## low-density amorphous InGaZnO4 (5.53 g/cm³), O atom (bonded to 1 Ga and 2 Zn; 2.69 Å from the defect) at interstitial H (charge -1; as H on metal; nearest metals Zn at 1.6 Å, Zn at 1.7 Å, Zn at 2.5 Å, Zn at 2.9 Å and Zn at 3.1 Å)
LAK on r2SCAN geometries results
remark: such values missed their lab check; a learned potential made the glass; usually not the lowest form at this charge; includes a lasting rearrangement of the glass; the sign means little, as η is near 1
oxygen-17 quadrupolar coupling C_Q: -4.29 MHz

## amorphous In-Ga-Zn-O (In:Ga:Zn = 2:1:1), O atom (bonded to 3 In and 1 Zn; 2.94 Å from the defect) at interstitial H (charge +1; as a hydroxyl; nearest metals In at 2.6 Å, Ga at 2.6 Å, In at 2.7 Å, Ga at 2.8 Å and In at 2.8 Å)
LAK on r2SCAN geometries results
remark: such values missed their lab check; a learned potential made the glass; the sign means little, as η is near 1
oxygen-17 quadrupolar coupling C_Q: 1.42 MHz